DFT results

According to DFT (r2SCAN), AuTiZr2 [No. 131] has a Bader volume averaged over Zr sites of 17.2 Å3, a Bader volume averaged over Ti sites of 14.5 Å3 and a Bader volume averaged over Au sites of 29.2 Å3.
According to r2SCAN+rVV10, Br3Ir2La6Ru [No. 12] has a plasma frequency of 2.39 eV, an RMS Fermi velocity of 4.22 ×10⁵ m/s, an electrical resistivity times electron MFP of 39.5 ×10⁻¹⁶ Ω m², a minimum plasma frequency of 0.78 eV, an ωp,max of 2.97 eV and a ρλ product along the best axis of 26.2 ×10⁻¹⁶ Ω m².